Calculated properties

With r2SCAN+rVV10 on rev-vdW-DF2 geometries, we obtain for an ordered monolayer of the phosphonic acid C11H25O3P (R-PO(OH)2 → RPO3H* + H*, R = undecyl, H* on a surface anion) on bare (001) surface of the monoclinic polymorph of HfO<sub>2</sub> (3.79 molecules/nm², 1 per cell) (remark: not checked against measurements; includes a rearrangement of the surface) a monolayer formation energy per molecule from the uncoated substrate and the vapor (negative values favorable) of -4.67 eV.

With r2SCAN ΔSCF on r2SCAN+rVV10 geometries, we obtain for a Br atom (in Br3Hf; bonded to Hf) of reacted HfBr4 (split into Br3Hf (on N) and Br (on Si)) on amorphous Si3N4 with 4.3 NH2 and 4.3 NH per nm² (coverage 0.86 per nm²) (remark: its lab check passed, but had no case like this; one small patch, and a learned potential made the glass; the surface is metastable, as it has a lower form; other products may be lower) a Br 3d5/2 core-level binding energy (CLBE, from the surface's pre-adsorption vacuum level, aligned to one measured peak) of 72.63 eV.

Calculations on SiO<sub>2</sub> (space group No. 152) (α-quartz structure, uniaxial strain perpendicular to the (0001) plane, in-plane lattice parameters fixed) with RPBE (remark: past the peak, where the crystal may have given way) yield a true stress at 36.8% elongation of 46.7 GPa.

Calculations on a Zn atom (bonded to 5 O at 1.98 to 2.35 Å) in amorphous InGaZnO4 (defect-free, quenched sample 1) with DFT (r2SCAN) (remark: such values missed their lab check; a learned potential made the glass) yield a ⁶⁷Zn NQCC (C_Q) of 16.5 MHz and an asymmetry η<sub>Q</sub> of the quadrupole coupling tensor of 0.10.

With r2SCAN+rVV10, we obtain for an unsupported 10-cation-layer (111) slab cleaved from ferroelectric o-ZrO<sub>2</sub> (Pca21) (c as polar axis, positive polar surface functionalized with OH⁻ and negative one with H⁺, areal density 1 per 46 Å² each) (remark: not checked against measurements) a layer-averaged bond length for cation layer 1 (layer 1 at the positive polar face) of 2.149 angstrom, a layer-averaged bond length for cation layer 2 (layer 1 at the positive polar face) of 2.148 angstrom, a layer-averaged bond length for cation layer 3 (layer 1 at the positive polar face) of 2.149 angstrom, a layer-averaged bond length for cation layer 4 (layer 1 at the positive polar face) of 2.148 angstrom, a layer-averaged bond length for cation layer 5 (layer 1 at the positive polar face) of 2.148 angstrom and a layer-averaged bond length for cation layer 6 (layer 1 at the positive polar face) of 2.148 angstrom.

Calculations on the gas-phase reaction SnMe3(hmds) → SnMe3 + hmds (hmds: bis(trimethylsilyl)amido) with r2SCAN-D4//PBE0-D3(BJ) (remark: not checked against measurements) yield a bond-breaking enthalpy at 298 K of 317.4 kJ mol⁻¹.

Calculations on a Ga atom (neighbours O at 1.81, 1.83 and 1.84 Å; nearest metal Ga at 3.16 Å; 1.81 Å from the defect) with the most spin in its sphere at an O vacancy (charge +1; the missing O was bonded to 1 Ga and 3 Zn; nearest metals Ga at 1.8 Å, Zn at 2.1 Å, Zn at 2.2 Å, Zn at 2.2 Å and In at 2.9 Å) in amorphous In-Ga-Zn oxide (In:Ga:Zn = 1:1:2) with LAK on r2SCAN geometries (remark: a learned potential made the glass; it may ionize in a larger cell; this form is never the stable one in HSE06) yield a s-channel spin population in the atom's projector augmented-wave sphere of 0.049 electrons, a p spin population ρ<sub>p</sub> inside the atom's PAW sphere of 0.057 electrons and an atomic d spin population ρ<sub>d</sub> within the PAW radius of 0.015 electrons.

With r2SCAN+rVV10, we obtain for a shorted capacitor of tetragonal (P4mm) BaTiO3 (001) between Al(001) electrodes (16 cation planes thick, ending in TiO2 below and BaO above, fcc Al strained to fit the film, abrupt single-domain model, polarized away from the top interface, at the interface that the polarization points toward) (remark: not checked against measurements; an electrode reconstructed) an interfacial separation (outermost film cations to first electrode plane) of 2.03 angstrom, a Δz<sub>buckling</sub> (first electrode layer) of 0.01 angstrom, a Bader charge summed over the near half of the electrode, per interface area of 6.14 e/nm², an average net charge on the film's outermost oxygen atoms from Bader analysis of -1.47 e and a height of the film's outermost O atom relative to its last cation plane of 0.14 angstrom.